Computed values

* CaO$_8$PbY$_4$ (#216): DFT (r2SCAN) bulk modulus B 119 GPa
* BaNiSn$_2$ (#63): DFT-PBEsol bulk modulus B 62 GPa
* Y3CuSe6 (P-1): N12 bulk modulus B 50 GPa
* GeSnSr$_2$Zn$_2$ (#187): DFT (r2SCAN) bulk modulus B 47 GPa
* 3R-CaGe2 (R-3m): DFT (r2SCAN) bulk modulus B 57 GPa
* Pb$_5$S$_3$SeTe (#160): SevenNet-l3i5 (machine-learned potential) bulk modulus B 47 GPa
* MnAu6Li (C2/m): MACE-MPA-0 (machine-learned potential) bulk modulus B 112 GPa
* AlAs$_2$In$_2$Sb (#164): PET-OMat-S (machine-learned potential) bulk modulus B 57 GPa